- HfZrS4, sheet, +1% uniaxial strain in its plane, at right angles to a shortest lattice vector: optB88-vdW (remark: doubtful) mean electron effective mass 0.42 electron masses
- W2Se3S, two-dimensional crystal, ε_biax = +2% in plane: r2SCAN+rVV10 mean electron effective mass 0.30 electron masses